First-principles data

HSE06 predicts that a neutral Va<sub>O</sub> center in tetragonal Al<sub>2</sub>CO (P-4m2, No. 115) (supercell of 32 atoms) has a computed maximum bandgap in the neighbourhood of the Fermi energy of 1.774 eV and a computed E<sub>LUMO</sub> − E<sub>HOMO</sub> of 1.774 eV. MACE-MPA-0 (machine-learned potential) predicts that ZrTiO4 (I41md) has a ΔE<sub>f</sub> of -3.30 eV atom⁻¹. Measurements on ZrTiO4 (Pbcn) find a formation enthalpy of -2024.1 kJ/mol (298 K). r²SCAN+rVV10 gives a Zn<sub>Al</sub> center (next to 12 Al) in cubic Al<sub>7</sub>Au (Fm-3m, No. 225) (1 in every 56 substituted) an energy of substitution of 0.28 eV. PBEsol gives the (100) surface plane of Ruddlesden–Popper NaO<sub>4</sub>PrTi (film thickness 7.4 Å) an average nearest-neighbour interatomic distance of 2.007 Å, a distance between the top and bottom atomic planes of the slab of 6.101 Å and a shortest interatomic distance d<sub>min</sub> of 1.721 Å. MACE-MPA-0 (machine-learned potential) predicts that an Y<sub>In</sub> center in orthorhombic InS (Pnnm, No. 58) (1 in every 16 substituted) has an energy of substitution of -2.24 eV. r²SCAN gives a (110) surface slab of CuGaNiRh (approximately 8 Å thick, with Mn on the outermost Cu sites) (remark: doubtful) a density of states within about 0.2 eV of the Fermi energy of 0.512 states/eV per atom and a spin polarization near the Fermi level of -25.99 %. HSE12 gives the (010) surface plane of orthorhombic AsCu<sub>2</sub>SSe<sub>2</sub> (Cmc2<sub>1</sub>, No. 36) (film thickness 7.3 Å) a density of states within about 0.2 eV of the Fermi energy of 0.337 states/eV per atom. PBEsol gives hexagonal Au<sub>6</sub>BaGa<sub>4</sub>Sr (P6/mmm, No. 191) a ΔE<sub>f</sub> of -0.47 eV atom⁻¹. HSE06 predicts that the (11-20) surface plane of rhombohedral CIrV<sub>2</sub> (R3m, No. 160) (film thickness 7.1 Å) has a work function Φ of 4.11 eV. M06-SX gives orthorhombic Al<sub>4</sub>CO<sub>4</sub> (Cmc2<sub>1</sub>, No. 36) a computed maximum bandgap in the neighbourhood of the Fermi energy of 5.316 eV and a computed E<sub>LUMO</sub> − E<sub>HOMO</sub> of 5.316 eV. optPBE-vdW gives rhombohedral I<sub>6</sub>KLaNa<sub>2</sub> (R3, No. 146) a ΔE<sub>f</sub> of -1.74 eV atom⁻¹. r²SCAN+D3(BJ)-ATM predicts that Ag5Cu6Al (Cm) (remark: doubtful) has a density of states within about 0.4 eV of the Fermi energy of 0.261 states/eV per atom. HSEsol predicts that orthorhombic Ir<sub>4</sub>NiPd<sub>4</sub> (Imm2, No. 44) has a volume per atom of 13.6 Å^3/atom. r²SCAN+rVV10 predicts that a neutral F<sub>i</sub> center in orthorhombic KNa<sub>2</sub>P (Pmmn, No. 59) (32-atom supercell, referenced to the pure elements) (remark: doubtful: it includes the strain energy of another functional's geometry) has a formation enthalpy of -4.48 eV. HISS gives the (010) surface plane of monoclinic FeNbO<sub>6</sub>Sr<sub>2</sub> (P2<sub>1</sub>/c, No. 14) (film thickness 8.3 Å) (remark: not the ground state) a highest spin magnetic moment among all atomic sites of 4.250 μB. r²SCAN gives cubic In<sub>7</sub>Te (Fm-3m, No. 225) a density of states within about 0.4 eV of the Fermi energy of 0.426 states/eV per atom. MS0 gives Sb substituting for Hg in AgHg2TlS4 (I-42m) (1 in 8) (remark: doubtful: it includes the strain energy of another functional's geometry) an energy of substitution of 1.11 eV. LDA gives the (100) surface plane of tetragonal GeSc<sub>2</sub>Te<sub>4</sub> (I-4m2, No. 119) (film thickness 8.8 Å) a computed band-gap energy of 0.57 eV. r²SCAN+SOC gives a neutral Zn<sub>i</sub> center in tetragonal LaPt<sub>2</sub>Zn<sub>2</sub> (P4/mmm, No. 123) (30-atom supercell, referenced to the pure elements) (remark: doubtful: it includes the strain energy of another functional's geometry) a formation enthalpy of 1.10 eV. vdW-DF2 gives a neutral Pd<sub>Mg</sub> center in tetragonal MgPd<sub>4</sub>Zn<sub>3</sub> (P4/mmm, No. 123) (supercell of 32 atoms) a density of states within about 0.4 eV of the Fermi energy of 0.248 states/eV per atom. r²SCAN predicts that monoclinic Ni<sub>6</sub>Rh<sub>3</sub>TaV<sub>2</sub> (C2/m, No. 12) has a polycrystalline transverse sound velocity of 3.360 km/s and an elastic Debye temperature θ<sub>D</sub> of 485.3 K. r²SCAN predicts that Ag2MnCl5 (P1) (remark: doubtful) has a computed maximum bandgap in the neighbourhood of the Fermi energy of 1.084 eV. PET-OMat-S (machine-learned potential) predicts that the (001) surface plane of tetragonal InNi<sub>4</sub>Sn<sub>6</sub> (I-42m, No. 121) (film thickness 14.1 Å) has a surface energy per unit area of 0.51 J m-2. rev-vdW-DF2 predicts that a nanosheet of monoclinic Hf<sub>2</sub>S<sub>5</sub>Te<sub>3</sub>Zr<sub>2</sub> (Pm, No. 6) (2 layers thick) has a density of states within about 0.2 eV of the Fermi energy of 0.111 states/eV per atom.